Computed values

reaction ScBr* → Sc* + Br* on Al/Sc-terminated Al3Sc(111) precovered with 12.1 N per nm², lateral cell area: 1.16 nm² by rev-vdW-DF2 (remark: this method puts whole depositions too far uphill; the surface itself rearranges; the layer rearranges into a higher form than its reference, and a lower one may exist; the layer rearranges into a lower form than its reference; an adsorbed state may be short-lived; the layer has a lower arrangement that the search missed; may include a further rebuilding of the surface) => ΔE_rxn (species adsorbed separately) 0.29 eV
a-HfO2 with an OH site density of 6.7 sites/nm², reaction O-H* + HfCp2Me2 → O-Hf(C5H5)2Me* + CH4 (HfCp2Me2 = bis(cyclopentadienyl)dimethylhafnium) at a full inhibitor layer of butanethiol (bound by BuSH + OH* → C4H9S* + H2O; 3.3 per nm²), slab cell with a surface area of 1.19 nm² by ωB97M-V//r2SCAN+rVV10 (remark: not checked against measurements; a surface atom is drawn up, over an unknown barrier; one patch of a glass that a learned potential made; the separated products may be too high) => net reaction energy with reactants and products at infinite separation -0.58 eV
bare Ru(0001) slab, reaction hexyne → C6H9* + H* (by C-H scission; hexyne = 3-hexyne), slab cell with a surface area of 1.01 nm² by RPBE//r2SCAN+rVV10 (remark: not checked against measurements) => energy change from isolated reactants to adsorbed products, surface annealed -1.67 eV
Si(100)-(2×1), with one F on each dimer atom, etch step (*Si)2(*SiF)Si• + PF5(g) → (*Si)2(*SiF)SiF + PF4(g) (the dangling bond taking F from PF5), 1.18 nm² cell by HSE06-D3(BJ)//r2SCAN+rVV10 with a CCSD(T) cluster correction (remark: not checked against measurements) => reaction energy ΔE = E(separated products) − E(separated reactants) 0.05 eV
reaction Mo((CH3)3CN)2(N(CH3)2)2* + H* → Mo((CH3)3CN)2(N(CH3)2)* + HN(CH3)2* on Mo/N-terminated β-Mo2N(001) by r2SCAN+rVV10//rev-vdW-DF2 (remark: this method puts whole depositions too far uphill; the program warned about an electronic state) => ΔE_rxn (species adsorbed separately) -0.02 eV
N(CH3)3* → CH3N(CH2)CH3* + H* on Cu(111) by r2SCAN+rVV10//rev-vdW-DF2 (remark: not checked against measurements) => ΔE_rxn (species adsorbed separately) 0.75 eV
CH3C(O)O* → CH3CO* + O* on Rh(111) by RPBE//rev-vdW-DF2 (remark: not checked against measurements) => ΔE_rxn (species adsorbed separately) 0.45 eV
amorphous MoO3, OH coverage 4.1 nm⁻² (native MoOx model), reaction O-H* + Hf(NMe2)4 → O-Hf(NMe2)3* + HNMe2 (Hf(NMe2)4 = tetrakis(dimethylamido)hafnium), slab cell with a surface area of 1.46 nm² by optB88-vdW//r2SCAN+rVV10 (remark: not checked against measurements; its electronic state is in doubt; one patch of a glass that a learned potential made) => net reaction energy with reactants and products at infinite separation -1.81 eV
amorphous Si3N4 with 4.3 NH2 and 4.3 NH per nm², reaction NH2* + PhSH → SPh* + NH3 (PhSH = benzenethiol), 1.16 nm² cell by ωB97M-V//r2SCAN+rVV10 (remark: not checked against measurements; its edge-sharing tetrahedra may be unusually reactive; one patch of a glass that a learned potential made; the slab has a lower form) => energy of the adsorbed products relative to the separated reactants -0.38 eV, net reaction energy with reactants and products at infinite separation -0.23 eV, E_des of the gaseous product 0.15 eV
amorphous SiO2 with 4.1 OH per nm², reaction O-H* + Hf(OtBu)4 → O-Hf(OtBu)3* + tBuOH (Hf(OtBu)4 = tetrakis(tert-butoxo)hafnium) at a full inhibitor layer of acetic acid (bound by AcOH + OH* → C2H3O2* + H2O; 3.4 per nm²), 1.45 nm² cell by ωB97M-V//r2SCAN+rVV10 (remark: not checked against measurements; one patch of a glass that a learned potential made; the slab has a lower form) => energy of the adsorbed products relative to the separated reactants -0.79 eV
the reaction NH3* → NH2* + H* on Mo(321) by rev-vdW-DF2 (remark: not checked against measurements) => ΔE_rxn (species adsorbed separately) -1.30 eV
surface reaction Al(CH3CH(CH2)CH3)3Br(ads) → Al(CH3CH(CH2)CH3)3(ads) + Br(ads) on Al3Ta(110) with Al termination by r2SCAN+rVV10//rev-vdW-DF2 (remark: this method puts whole depositions too far uphill) => ΔE_rxn (species adsorbed separately) -0.07 eV
reaction AlCpI* → AlI* + (Cp)* on Al-terminated θ-CuAl2(001) by RPBE//rev-vdW-DF2 (remark: this method puts whole depositions too far uphill) => ΔE_rxn (species adsorbed separately) 0.14 eV
the reaction CH3C* → CH2C* + H* on Si-terminated hexagonal MoSi2(10-11) by rev-vdW-DF2 (remark: not checked against measurements) => ΔE_rxn (species adsorbed separately) -0.16 eV
decomposition of adsorbed CCHCHC(C)O to adsorbed CCHCHCO and adsorbed atomic carbon on the Ir(211) surface by r2SCAN+rVV10//rev-vdW-DF2 (remark: not checked against measurements) => ΔE_rxn (species adsorbed separately) -0.11 eV
the reaction SiHOC(CH3)(CHC(CH3)(O))* → acac* + SiH* on Si-terminated IrSi(011) (axes b < a < c), acac: acetylacetonate by rev-vdW-DF2 (remark: not checked against measurements) => ΔE_rxn (species adsorbed separately) 0.78 eV
bare W(110) slab, reaction Mo(CO)6 → Mo(CO)5* + CO*, slab cell with a surface area of 1.13 nm² by r2SCAN+rVV10 (remark: not checked against measurements) => energy change from isolated reactants to adsorbed products, surface annealed -6.22 eV
dissociation of adsorbed SiCl3I into SiCl2I* and Cl* on Si-terminated t-WSi2(112) (tetragonal) by RPBE//rev-vdW-DF2 (remark: not checked against measurements) => ΔE_rxn (species adsorbed separately) -1.47 eV
N loss from TaNI2* to give TaI2* and N* on N-terminated ε-TaN(10-11) by optB88-vdW//rev-vdW-DF2 (remark: this method puts whole depositions too far uphill) => ΔE_rxn (species adsorbed separately) 1.06 eV
SiO2 glass with six Si atoms per OH group (represented by Si36O75H6), reaction Si-OH + NH3 → Si-NH2 + H2O of one molecule with one Si-OH bond, r(Si–O) = 1.61 Å, θ(Si–O–H) = 131°, one bond selected for low ETS, attacked Si CN = 4 (O), leaving O CN = 1 (H) + 1 (Si) by rev-vdW-DF2 on r2SCAN+rVV10 geometries (remark: the same calculation in r2SCAN+rVV10 missed its lab check on reaction energies; the glass is a bond-switching model) => reaction energy ΔE (from the isolated molecule and bare glass, byproduct released as gas, negative if favorable) 0.63 eV
dissociation of CH2C* into CHC* and H* on the Si-terminated TiSi(210) surface (lattice parameters b < c < a) by RPBE//rev-vdW-DF2 (remark: not checked against measurements) => ΔE_rxn (species adsorbed separately) 0.53 eV
bare (100) face of TiN, reaction [C5H7O2]* + HfCl4 → Cl* + [C5H7O2]HfCl3* at a full inhibitor layer of acetylacetone (enol) (bound by Hacac → C5H7O2* + ½ H2; 3.4 per nm²), slab cell with a surface area of 1.78 nm² by r2SCAN+rVV10 (remark: not checked against measurements; other bonds change too) => energy of the adsorbed products relative to the separated reactants 0.07 eV
a-Al2O3 with an OH site density of 7.2 sites/nm², reaction O-H* + MoOCl4 → O-MoOCl3* + HCl at a full inhibitor layer of ethanol (bound by EtOH + OH* → C2H5O* + H2O; 5.4 per nm²), less one molecule per cell,, slab cell with a surface area of 1.11 nm² by r2SCAN+rVV10 (remark: not checked against measurements; one patch of a glass that a learned potential made; the slab has a lower form) => energy of the adsorbed products relative to the separated reactants 0.31 eV, net reaction energy with reactants and products at infinite separation -0.20 eV
native oxide of tungsten, modeled as amorphous WO3 with 4.1 OH per nm², reaction [C2H3O2]* + Ru(tmm)(CO)3 → [C2H3O2]Ru(tmm)(CO)2* + CO (Ru(tmm)(CO)3 = tricarbonyl(trimethylenemethane)ruthenium) at a full inhibitor layer of acetic acid (bound by AcOH + OH* → C2H3O2* + H2O; 3.4 per nm²), slab cell with a surface area of 1.46 nm² by HSE06-D3(BJ)//r2SCAN+rVV10 (remark: not checked against measurements; one patch of a glass that a learned potential made) => energy of the adsorbed products relative to the separated reactants 0.79 eV, net reaction energy with reactants and products at infinite separation 0.95 eV
Ti(CH3)Cl2* → TiCl2* + CH3* on the Si-terminated C49-TiSi2(021) surface (a < c < b) by r2SCAN+rVV10//rev-vdW-DF2 (remark: this method puts whole depositions too far uphill; the surface itself rearranges) => ΔE_rxn (species adsorbed separately) -0.74 eV
the reaction Ni(iPr-amd)2* → Ni(CH3CH(CH2)NC(CH3)NCH(CH3)CH3)(iPr-amd)* + H* on Al/Ni-terminated NiAl(110), iPr-amd: N,N'-diisopropylacetamidinate by optB88-vdW//rev-vdW-DF2 (remark: this method puts whole depositions too far uphill) => ΔE_rxn (species adsorbed separately) -0.71 eV
surface decomposition of SiH2Cl2* to SiHCl2* + H* on the Si termination of NbSi2(10-12) by r2SCAN+rVV10//rev-vdW-DF2 (remark: not checked against measurements) => ΔE_rxn (species adsorbed separately) -0.52 eV
dissociation of adsorbed cyclo[CH(SiI3)CHCHCHCH] into cyclo[CH(SiI2)CHCHCHCH]* and I* on Ni/Si-terminated NiSi(111) by r2SCAN+rVV10//rev-vdW-DF2 (remark: not checked against measurements) => ΔE_rxn (species adsorbed separately) -1.67 eV
the reaction SiICH2CHCH2* → SiCH2CHCH2* + I* on Co/Si-terminated CoSi(100) by rev-vdW-DF2 (remark: not checked against measurements) => ΔE_rxn (species adsorbed separately) 0.33 eV
clean (110) face of GaAs, reaction Ga(CH3)3(g) → Ga(CH3)2* + CH3* (dissociative adsorption; Ga(CH3)2 goes to the As atom and CH3 to the Ga atom) at two bonded surface atoms (bare Ga and bare As), lateral cell area of 1.35 nm² by HSE06-D3(BJ)//r2SCAN+rVV10 (remark: not checked against measurements) => energy of the product relative to the separated reactants -1.64 eV
the reaction CH2OH* → CH2* + OH* on Si-terminated CoSi2(111) by rev-vdW-DF2 (remark: not checked against measurements) => ΔE_rxn (species adsorbed separately) -1.05 eV